First-principles data

Within transition-state theory on HSE06-D3(BJ)//r²SCAN+rVV10, the etch step (*Si)3Si• + SF6(g) → (*Si)3SiF + SF5(g) (the dangling bond taking F from SF6) on (111)-oriented silicon in which every top surface atom carries one H atom (1.15 nm² slab model) (remark: this method missed its lab check on barriers; semilocal DFT tends to lower or remove radicals' barriers) is found to have a log₁₀[r(1 Torr, 25 °C)/s⁻¹] for reaction from the gas phase (r per free site) of -2.1, a log₁₀[r(1 Torr, 250 °C)/s⁻¹] for reaction from the gas phase (r per free site) of 0.5, a log₁₀[r(1 Torr, 600 °C)/s⁻¹] for reaction from the gas phase (r per free site) of 2.0, a log10 of the rate constant in s⁻¹ for passage from the adsorbed state through the TS at 25 °C of 5.6 and a log10 of the rate constant in s⁻¹ for passage from the adsorbed state through the TS at 250 °C of 9.0.
The etch step (*O)3Si(OH) + HF(g) → (*O)3SiF + H2O(g) (HF replacing OH, with a neighbouring group of the surface as the proton's relay) on amorphous SiO2 with a surface OH concentration of 4.1 × 10¹⁴ cm⁻² (one Si at the site coordinated before the step to O at 1.59, 1.61, 1.64 and 1.65 Å, 1.45 nm² simulation cell) was studied in transition-state theory on r²SCAN+rVV10 (remark: this method missed its lab check on barriers; one patch of a glass that a learned potential made; one site of one small amorphous model; the surface is metastable, as it has a lower form), where its log10 of the rate of passing over the activation barrier in s⁻¹ per available site, gas reactant at 1 Torr, 250 °C equals 2.7, its log10 of the rate of passing over the activation barrier in s⁻¹ per available site, gas reactant at 1 Torr, 600 °C equals 2.4, its lg(k/s⁻¹) at 25 °C, reactant already adsorbed equals 0.7, its lg(k/s⁻¹) at 250 °C, reactant already adsorbed equals 5.3 and its lg(k/s⁻¹) at 600 °C, reactant already adsorbed equals 7.7.